Calculations on F_O–Zn_Sn in rutile tin dioxide (P4_2/mnm) (charge 0, spin 1/2, about Cs symmetry, nucleus: Sn with 6 O at 2.01 to 2.14 Å, 2.14 Å from the atom with the most spin) with PBEsol on HSE06 geometries (remark: the isotropic part lacks core polarization) yield a ¹¹⁹Sn isotropic hyperfine parameter of 166 MHz and a ¹¹⁹Sn dipolar hyperfine coupling T (A∥ = a_iso + 2T) of 3.69 MHz.